Zr2ScFe2Cu (I4mm, tetragonal), +2.4% (110) biaxial strain by DFT-r2SCAN → N(E) within ~0.4 eV of EF 0.599 states/eV per atom, strain energy per atom 14.33 meV per atom, average in-plane stress (tensile positive) 5.906 GPa
VTaS4 (P21212, orthorhombic) by DFT-HSE06 → N(E) within ~0.4 eV of EF 0.443 states/eV per atom